First-principles data

* SiC (space group Imm2), 4 GPa: LDA calculated min. direct gap 1.598 eV; vs lab value: SiC (3C, F-43m) at ambient pressure: smallest direct gap 6.0 eV (298 K)
* CsNO2 (space group Imm2): LDA calculated band gap Eg 2.28 eV
* BaPdGeSi2 (space group I4mm): PET-OMAD-S (machine-learned potential) minimum optical phonon frequency ω_min at the Γ point (imaginary modes negative) 107.2 cm⁻¹
* LaSc3S4 (space group Pm-3m): PBEsol average volume per atom 19.4 A^3/atom